Computed values

Within rev-vdW-DF2, TiI3 adsorbed on Al-terminated γ-TiAl(110) (remark: this method missed its lab check on binding energies) is found to have a harmonic free energy of adsorption at 10 Pa (200 °C) of -1.66 eV, a harmonic free energy of adsorption at 10 Pa (300 °C) of -1.38 eV and a harmonic free energy of adsorption at 10 Pa (400 °C) of -1.10 eV.
Within rev-vdW-DF2, the MoO3/Mo(110) adsorption system (remark: this method missed its lab check on binding energies; some starts fell apart, so it may be short-lived) is found to have a harmonic free energy of adsorption at 10 Pa (200 °C) of -4.80 eV, a harmonic free energy of adsorption at 10 Pa (300 °C) of -4.52 eV and a harmonic free energy of adsorption at 10 Pa (400 °C) of -4.24 eV.